Simulation summary

1. GeSe, sheet: LDA (remark: doubtful) electron effective mass 0.12 m_0
2. monoclinic AlB2N3 (Cm, #8), ε_biax = +2.4% in the (001) plane, all other strains zero: MS2 electron effective mass 1.50 m_0
3. gamma-HMnO2 (P21/c), +1.5% shear strain between [100] and [010]: GGA-PBEsol electron effective mass 1.51 m_0
4. rhombohedral Li2GeMoO6 (R-3, #148): rSCAN (remark: doubtful) electron effective mass 1.60 m_0
5. Sc3In3GaN7 (R3m), +2.25% biaxial strain in the (0001) plane, other dimensions held: GGA-PBEsol electron effective mass 0.29 m_0
6. pyrochlore indium germanate, pressurized to 6 GPa: r2SCAN+D3(BJ) electron effective mass 0.24 m_0
7. orthorhombic scandium gallium aluminum nitride (Sc3GaAl2N6) (Amm2, #38), -2.4% isotropic strain within the (100) plane: r²SCAN electron effective mass 0.63 m_0
8. monoclinic Al3SbP2 (Cc, #9): GGA-PBE (remark: doubtful) electron effective mass 0.33 m_0
9. monoclinic Ge4SSe2Te (Pm, #6), -1% isotropic strain within the (001) plane: r²SCAN electron effective mass 0.24 m_0
10. monoclinic Ge3Si13 (Cm, #8), uniaxial strain ε = -2% along [100]: AM05 (remark: doubtful) electron effective mass 0.28 m_0
11. monoclinic yttrium scandium gallium nitride (YScGa2N4) (Cm, #8): r²SCAN electron effective mass 0.22 m_0
12. trigonal Cd6SeSTe4 (P3, #143), uniaxial strain ε = +1.2% along [1-100]: LDA (remark: doubtful: the gap is so narrow that the bands may be inverted) electron effective mass 0.05 m_0
13. Y2Sc2AlN5 (Cm), -1.2% uniaxial strain along [100]: GGA-PBEsol electron effective mass 0.26 m_0
14. monoclinic W4S5Se3 (Pm, #6), +1% isotropic strain within the (001) plane: GFN1-xTB (tight binding) electron effective mass 0.56 m_0
15. tetragonal GeSi4C5 (I-4m2, #119): LDA (remark: doubtful) electron effective mass 0.29 m_0
16. trigonal magnesium zinc oxide (Mg2ZnO3) (P-3m1, #164), uniaxial strain ε = +2% along [0001]: revPBE+D3(BJ) electron effective mass 0.31 m_0
17. trigonal GaB2N2P (P3m1, #156): r²SCAN electron effective mass 0.31 m_0
18. monoclinic HZO (HfZrO4) (P21/m, #11), +2% isotropic strain within the (001) plane: GGA-PBE electron effective mass 0.89 m_0
19. rhombohedral potassium lanthanum oxide (KLaO2) (R-3m, #166): GGA-PBE electron effective mass 0.84 m_0
20. Ga6PAs5 (P3m1): GGA-PBEsol electron effective mass 0.04 m_0
21. hexagonal tungsten molybdenum selenide (W3MoSe8) (P-6m2, #187): GGA-PBEsol electron effective mass 0.55 m_0
22. CsSnClIBr (P4/mmm), +2.4% uniaxial strain along [100], other dimensions held: GGA-PBE electron effective mass 0.13 m_0
23. trigonal Sc2Ge2S5 (P-3m1, #164): GLLB-SC electron effective mass 0.41 m_0
24. h-BN (P63/mmc), at 3 GPa: GLLB-SC electron effective mass 0.57 m_0
25. trigonal gallium aluminum nitride (Ga2AlN3) (P3m1, #156), +2% isotropic strain within the (0001) plane: GGA-PBE electron effective mass 0.18 m_0
26. GaGe2SbS5, sheet: r²SCAN electron effective mass 0.57 m_0
27. rhombohedral TiMg2GeO6 (R3, #146), -2% isotropic strain within the (0001) plane: LDA (remark: doubtful: the differences between the cells may be largely numerical noise or rounding) electron effective mass 1.50 m_0
28. orthorhombic sodium lanthanum zirconium oxide (NaLaZr2O6) (Pmm2, #25): r²SCAN electron effective mass 0.95 m_0
29. monoclinic nickel tungstate, uniaxial strain ε = -0.75% along [001]: GGA-PBEsol electron effective mass 0.92 m_0
30. tetragonal thallium sodium chloride (TlNaCl2) (P4/mmm, #123): WC electron effective mass 0.53 m_0
31. tetragonal yttrium scandium gallium nitride (YSc2GaN4) (P4/mmm, #123): mBJ electron effective mass 0.37 m_0
32. orthorhombic yttrium scandium indium nitride (YSc3InN5) (Cmmm, #65): GGA-PBEsol (remark: doubtful: the gap is so narrow that the bands may be inverted) electron effective mass 0.28 m_0